DFT results

At the PBEsol level, the band of the O-H stretch of weakly hydrogen-bonded OH bonded to Si (the lower in wavenumber of 2 such; one mode per cell) at the reacting site before the step O-H* + SiH3(NiPr2) → O-SiH3* + HNiPr2 on (101) surface of α-cristobalite SiO2 with 4.9 Q³ silanols/nm² (lateral cell size 1.6 nm²) (remark: such values missed their lab check in r2SCAN+rVV10) shows a ν̃_harm of 3493 cm^-1.
At the r2SCAN+rVV10 level, an N atom (bonded to 2 C and Ta; one of 3 alike) of intact adsorbed Ta(NMe2)5 on clean m-HfO2(-111) (surface coverage 0.76 nm⁻²) (remark: partly dissociated, with a bond stretched by over 18%) shows a d_min(N–C) of 1.43 Å, a longest N–C bond length of 1.46 Å, a bond distance R(N–Ta) of 2.02 Å and a height relative to the topmost heavy atom of the surface before adsorption of 2.3 Å.
According to HSE06, a pair made of Si replacing Al and Si replacing Al in theta-aluminium oxide in C2/m, monoclinic (charge +1, spin 1/2, on the Al site with 4 O at a mean 1.77 Å and the Al site with 4 O at a mean 1.77 Å, about Cs symmetry, nucleus: Si with 4 O at 1.67 to 1.73 Å, part of the defect and with the most spin, mean of 2 alike) (remark: this charge is never the stable one; the isotropic part lacks core polarization) has a weakest principal silicon-29 hyperfine coupling of -277 MHz, a middle principal silicon-29 HFC value by magnitude of -277 MHz and a ²⁹Si principal hyperfine coupling constant of largest magnitude of -355 MHz.
According to RPBE on rescaled r2SCAN geometries, interstitial C paired with W substituting for Ru in ruthenium metal in P63/mmc, hexagonal (separated by 4.54 Å, 1 host atom adjacent to both, 6 Ru around C, 96-site supercell) (remark: not checked against measurements; may not be converged with the k-mesh) has an Eb (positive if bound) of 0.003 eV.